First-principles data

| Crystal | Case | Functional | Bond length C-C (at the defect) [Å] |
|---|---|---|---|
| 4H-SiC | C(i)-Ti(Si) complex, 4H polytype, charge state -2, point group Cs | RPBE at r2SCAN's lattice | 1.462 |